Simulation summary

When the Al-vacancy pair (Al_{Si}–Va_{C}) in 4H-SiC (4H polytype, charge 0, spin 1/2, on the hexagonal site of C and the quasi-cubic site of Si, about Cs symmetry, nucleus: Si with 3 C at 1.87 to 1.90 Å, 3.22 Å from the atom with the most spin, mean of 2 alike) is calculated with r2SCAN on HSE06 geometries, the atomic spin population (Voronoi partitioning) is 0.103 electrons.
When a Zn-vacancy complex (Zn_{Si}–Va_{Si}) in diamond cubic Si (charge -1, spin 1/2, about Cs symmetry, nucleus: Si with 3 Si at 2.36 to 2.39 Å and 1 Zn at 2.78 Å, with the most spin) is calculated with DD-PBE0 on HSE06 geometries, the atomic spin population (Voronoi partitioning) is 0.184 electrons.
We ran hybrid DFT (HSE06) on a vacancy of Si in β-Si3N4 (space group P63/m) (charge -1, spin 1/2, about C1 symmetry, nucleus: Si with 4 N at 1.69 to 1.74 Å, 1.69 Å from the atom with the most spin) and found that its atomic spin population (Voronoi partitioning) is 0.011 electrons, its s-orbital spin population in the atom's PAW sphere is -0.003 electrons, its N_p↑ − N_p↓ in the atom's PAW sphere is -0.004 electrons and its atomic d spin population ρ_d (PAW sphere) is 0.010 electrons.
We ran r2SCAN on HSE06 geometries on a Na interstitial in α-quartz SiO2 (charge 0, spin 1/2, about C1 symmetry, nucleus: Si with 4 O at 1.69 to 1.76 Å, with the most spin) (remark: this charge is never the stable one) and found that its atomic spin population (Voronoi partitioning) is 0.568 electrons.
When interstitial Ni in monoclinic HfO2 (space group P21/c) (charge +3, spin 1/2, about C1 symmetry, nucleus: Ni with 4 O at 1.83 Å and 2 Hf at 2.56 to 2.61 Å, part of the defect and with the most spin) is calculated with DD-PBE0 on HSE06 geometries, the atomic spin population (Voronoi partitioning) is 0.934 electrons.